DFT results

1. CaMnO3 (space group Pnma): r²SCAN+U site magnetic moment (max.) 2.53 μ_B, spontaneous magnetization 0.00 T, ferromagnetic stabilization energy relative to the lowest competing magnetic order -19.9 meV per magnetic atom; vs experimental value: ordered moment 2.75 μB (orthorhombic perovskite, for Mn)
2. GdNi4P2 (space group P4_2/mnm): r2SCAN site magnetic moment (max.) 7.01 μ_B, spontaneous magnetization 0.00 T, abs(P(E_F)) 0.0 %, ferromagnetic stabilization energy relative to the lowest competing magnetic order -5 meV per magnetic atom
3. VO (vanadium(II) oxide) (space group R3m): r²SCAN+U site magnetic moment (max.) 2.18 μ_B, spontaneous magnetization 0.00 T, ferromagnetic stabilization energy relative to the lowest competing magnetic order -307 meV per magnetic atom
4. Gd2LuH3S3 (space group P-6m2): r2SCAN site magnetic moment (max.) 6.82 μ_B, spontaneous magnetization 0.00 T, ferromagnetic stabilization energy relative to the lowest competing magnetic order -3 meV per magnetic atom
5. Sr5CuF12 (space group C2/m): r2SCAN (remark: the magnetic order is undecided) site magnetic moment (max.) 0.76 μ_B, spontaneous magnetization 0.04 T, ferromagnetic stabilization energy relative to the lowest competing magnetic order 0.0 meV per magnetic atom
6. VBrF (space group I4_1md): r²SCAN+U site magnetic moment (max.) 2.29 μ_B, spontaneous magnetization 0.00 T, ferromagnetic stabilization energy relative to the lowest competing magnetic order -19 meV per magnetic atom
7. MnV2O6 (space group C2): r2SCAN site magnetic moment (max.) 3.79 μ_B, spontaneous magnetization 0.00 T, ferromagnetic stabilization energy relative to the lowest competing magnetic order -1 meV per magnetic atom
8. Mn2Be17 (space group P-6m2): r2SCAN site magnetic moment (max.) 2.47 μ_B, spontaneous magnetization 0.00 T, abs(P(E_F)) 0.0 %, ferromagnetic stabilization energy relative to the lowest competing magnetic order -12 meV per magnetic atom